Simulation summary

monoclinic HfO2 [P21/c], La on Hf's site next to Ta on Hf's site, charge -1, spin 1/2, about C1 symmetry, nucleus: Hf with 7 O at 2.05 to 2.23 Å, 3.39 Å from the atom with the most spin
functional: DD-PBE0 on HSE06 geometries
site spin magnetisation (Voronoi-cell integration): 0.008 electrons